Computed values

At the r2SCAN+rVV10 level, a Cl atom (in ClSi; bonded to Si) of reacted SiH3Cl (split into ClSi (on Ir) and 3 × H (on Ir)) on bare Ir(111) (coverage 0.98 per nm²) (remark: other products may be lower) shows a length of the Cl–Si bond of 2.02 Å and a height above the topmost non-hydrogen atom of the adsorbate-free surface of 3.8 Å.